First-principles data

A Zn atom (bonded to 4 O at 1.89 to 2.06 Å) (the higher in coupling of 2 such) in InGaZnO4 in the amorphous phase (defect-free, quenched sample 4) was studied in LAK on r2SCAN geometries (remark: such values missed their lab check; a learned potential made the glass), where its quadrupole coupling C_Q of ⁶⁷Zn equals -17.9 MHz.